With HISS+SOC, we obtain for Sn_Sb in a sheet of Cu2Sb2S5 (1 of 8 replaced) (remark: doubtful: the cells may differ in a second way, such as a distortion that only some of them made, so their differences needn't come from the stated change) a density of electronic states g(E) within roughly 0.4 eV on either side of the Fermi level of 0.325 states/eV per atom.
With PBEsol+DMFT, we obtain for TiIn [Pmma] a maximum dynamically screened moment of a d shell in the paramagnetic state of 0.476 μ_B, a largest unscreened (instantaneous) d-shell local moment of 1.723 μ_B and a quasiparticle mass renormalization of 1.470.